Computed values

Calculations on an interstitial Cl atom in intermetallic Al$_{3}$Ni (No. 62) with r²SCAN (remark: a host atom left its site as it relaxed) yield a relaxation volume V$_{rel}$ calculated with a supercell of 192 lattice sites of 21.6 Å3 and a distance from the point-defect atom to the closest aluminum atom of 2.25 Å.
With r²SCAN, we obtain for interstitial O next to interstitial O in hexagonal La2O3 (P-3m1) (in its lowest form at each charge) (remark: the pair may not be bound; not checked against measurements) a relaxation volume of the defect with charge 0 of 21.0 Å3, a biaxial strain coefficient of the formation energy, (001) plane, tensile strain positive, charge state q = 0 of -167 meV/%, a strain derivative of the defect formation energy for uniaxial stress along [100] (tensile strain positive), charge state 0, minimum over defect orientations of -83 meV/% and a strain derivative of the defect formation energy for uniaxial stress along [100] (tensile strain positive), charge state 0, maximum over defect orientations of 15 meV/%.
With DD-r²SCAN, we obtain for P on Si's site next to a vacancy of O in HfSiO4 (I41/amd) (in its lowest form at each charge) (remark: not checked against measurements) a ΔV$_{rel}$ (q = +1, E$_{F}$ = E$_{V}$) of -3.9 Å3, a trace of the relaxation volume tensor for q = +1, E$_{F}$ at the CBM of 0.0 Å3, a sensitivity of the defect formation energy to biaxial tensile strain in the (001) plane, charge state +1, electron chemical potential at the VBM of 36 meV/%, a lowest slope of formation energy vs. tensile strain among defect orientations, uniaxial stress along [100], charge +1, Fermi level at the valence band maximum of 6 meV/% and a formation energy change per unit tensile strain under [100] uniaxial stress, highest value over orientations, q = +1, E$_{F}$ at the valence band maximum of 28 meV/%.
Calculations on N on C's site next to Si on C's site in C (Fd-3m) (in its lowest form at each charge) with DD-r²SCAN yield a ΔV$_{rel}$ (q = -1, E$_{F}$ = E$_{V}$) of 10.5 Å3, a trace of the relaxation volume tensor for q = -1, E$_{F}$ at the CBM of 9.6 Å3, a biaxial strain coefficient of the defect formation energy ((001) plane, tensile positive), lowest value over all orientations, charge state -1, Fermi energy at the valence-band edge of -674 meV/%, a biaxial strain coefficient of the defect formation energy ((001) plane, tensile positive), highest value over all orientations, charge state -1, Fermi energy at the valence-band edge of -292 meV/%, a lowest slope of formation energy vs. tensile strain among defect orientations, uniaxial stress along [110], charge -1, Fermi level at the valence band maximum of -464 meV/% and a formation energy change per unit tensile strain under [110] uniaxial stress, highest value over orientations, q = -1, E$_{F}$ at the valence band maximum of -92 meV/%.
Calculations on an interstitial Mn atom in zinc-blende Si$_{0.5}$Ge$_{0.5}$ (No. 216) (ordered alloy, lowest-energy configuration for each charge state) with HSE06 (remark: not checked against measurements) yield a ΔV$_{rel}$ (q = +1, E$_{F}$ = E$_{V}$) of 9.5 Å3, a trace of the relaxation volume tensor for q = +1, E$_{F}$ at the CBM of 6.7 Å3, a sensitivity of the defect formation energy to biaxial tensile strain in the (001) plane, charge state +1, electron chemical potential at the VBM of -66 meV/%, a lowest slope of formation energy vs. tensile strain among defect orientations, uniaxial stress along [110], charge +1, Fermi level at the valence band maximum of -36 meV/% and a formation energy change per unit tensile strain under [110] uniaxial stress, highest value over orientations, q = +1, E$_{F}$ at the valence band maximum of -27 meV/%.
Calculations on a substitutional B impurity at the Si site in alpha-quartz silica (No. 154) (lowest-energy configuration for each charge state) with HSE06 (remark: not checked against measurements) yield a relaxation volume of the defect with charge 0 of -5.9 Å3.
With r²SCAN, we obtain for substitutional Cl (Cl_Zr) in the off-centre configuration in zirconium monosilicide (No. 63) a relaxation volume V$_{rel}$ calculated with a supercell of 192 lattice sites of 5.6 Å3, a distance from the point-defect atom to the closest silicon atom of 2.28 Å, a distance of the Cl defect atom from the centre of its site of 0.91 Å and a Q$_{Bader}$(Cl), defect atom of -0.86 e.
With DD-r²SCAN, we obtain for a vacancy of As next to interstitial H in cubic BAs (F-43m) (in its lowest form at each charge) (remark: not checked against measurements) a ΔV$_{rel}$ (q = +1, E$_{F}$ = E$_{V}$) of 3.3 Å3, a trace of the relaxation volume tensor for q = +1, E$_{F}$ at the CBM of 2.2 Å3, a sensitivity of the defect formation energy to biaxial tensile strain in the (001) plane, charge state +1, electron chemical potential at the VBM of -45 meV/%, a lowest slope of formation energy vs. tensile strain among defect orientations, uniaxial stress along [110], charge +1, Fermi level at the valence band maximum of -35 meV/% and a formation energy change per unit tensile strain under [110] uniaxial stress, highest value over orientations, q = +1, E$_{F}$ at the valence band maximum of -10 meV/%.
With r²SCAN, we obtain for substitutional O (O_Ni) in the off-centre configuration in nickel monoaluminide (No. 221) a relaxation volume V$_{rel}$ calculated with a supercell of 216 lattice sites of 1.3 Å3, a distance from the point-defect atom to the closest nickel atom of 1.97 Å, a distance of the O defect atom from the centre of its site of 1.19 Å and a Q$_{Bader}$(O), defect atom of -1.77 e.
With HSEsol, we obtain for As on Si's site next to As on Si's site in diamond cubic Si (Fd-3m) (in its lowest form at each charge) a relaxation volume of the defect with charge 0 of 4.7 Å3, a biaxial strain coefficient of the formation energy, (001) plane, tensile strain positive, charge state q = 0 of -36 meV/%, a strain derivative of the defect formation energy for uniaxial stress along [110] (tensile strain positive), charge state 0, minimum over defect orientations of -47 meV/% and a strain derivative of the defect formation energy for uniaxial stress along [110] (tensile strain positive), charge state 0, maximum over defect orientations of 14 meV/%.
With HSEsol, we obtain for a substitutional N impurity at the O site complexed with an interstitial H atom in wurtzite zinc oxide (lowest-energy configuration for each charge state) (remark: not checked against measurements) a relaxation volume of the defect with charge 0 of 2.8 Å3, a biaxial strain coefficient of the formation energy, (001) plane, tensile strain positive, charge state q = 0 of 0 meV/%, a strain derivative of the defect formation energy for uniaxial stress along [100] (tensile strain positive), charge state 0, minimum over defect orientations of -27 meV/% and a strain derivative of the defect formation energy for uniaxial stress along [100] (tensile strain positive), charge state 0, maximum over defect orientations of 14 meV/%.
With HSE06, we obtain for a substitutional Nb impurity at the Ga site in IGZO (No. 10) (ordered cation sublattice, most stable configuration taken separately for each charge state) (remark: not checked against measurements) a ΔV$_{rel}$ (q = +2, E$_{F}$ = E$_{V}$) of 12.4 Å3, a trace of the relaxation volume tensor for q = +2, E$_{F}$ at the CBM of 19.8 Å3, a sensitivity of the defect formation energy to biaxial tensile strain in the (001) plane, charge state +2, electron chemical potential at the VBM of 102 meV/% and a slope of defect formation energy vs. tensile strain, uniaxial stress along [100], charge +2, Fermi level at the valence band edge of 17 meV/%.
With r²SCAN, we obtain for a substitutional N impurity at the O site complexed with a missing O atom in bixbyite yttrium oxide (in the energetically most favorable arrangement on its migration route) (remark: a rival form or path lies close; not checked against measurements) a ΔV$_{rel}$ (q = +1, E$_{F}$ = E$_{V}$) of 4.2 Å3 and a trace of the relaxation volume tensor for q = +1, E$_{F}$ at the CBM of 8.6 Å3.
With r²SCAN, we obtain for interstitial Ag in HfO2 (Pca21) (in the lowest form on its migration path) (remark: a rival form or path lies close; not checked against measurements) a relaxation volume of the defect with charge 0 of 18.0 Å3.
With HSE06, we obtain for a substitutional W impurity at the In site complexed with a missing In atom in bixbyite indium oxide (lowest-energy configuration for each charge state) (remark: not checked against measurements) a relaxation volume of the defect with charge 0 of 0.3 Å3, a biaxial strain coefficient of the defect formation energy ((001) plane, tensile positive), lowest value over all orientations, charge state 0 of -43 meV/%, a maximum dE_f/dε over defect orientations for biaxial tensile strain in the (001) plane, charge state 0 of 17 meV/%, a strain derivative of the defect formation energy for uniaxial stress along [110] (tensile strain positive), charge state 0, minimum over defect orientations of -18 meV/% and a strain derivative of the defect formation energy for uniaxial stress along [110] (tensile strain positive), charge state 0, maximum over defect orientations of 29 meV/%.
With PBEsol, we obtain for a substitutional Li impurity at the Co site in epsilon-cobalt monosilicide (remark: not checked against measurements) a relaxation volume ΔV$_{rel}$ of 1.9 Å3, a strain derivative of the formation energy under tensile biaxial strain in the (001) plane of -35 meV/% and a dE_f/dε (uniaxial stress ∥ [100], tensile ε > 0) of -13 meV/%.